Simulation summary

a-InGaZnO₄, O atom (neighbours Zn at 1.92 Å (which has 4 O), In at 2.00 Å (4 O), In at 2.07 Å (6 O)), quenched, defect-free, sample ID 8, 1 eV broadening applied, energy calibrant: measured ZnO peak
functional: r2SCAN with a full core hole
remark: such values missed their lab check; a learned potential made the glass
O K-edge absorption threshold (taken at a cross-section of 0.25 Mb): 531.39 eV
O K-edge XAS centroid (528–548 eV): 538.59 eV
1st peak energy in O K-XANES (of 4 peaks): 533.5 eV
E_peak (O K-edge XAS, 2nd of 4 peaks): 537.5 eV
energy position of peak 3 of 4 in the O K-edge absorption spectrum: 540.2 eV
position of the 4th of 4 absorption peaks at the O K edge: 544.9 eV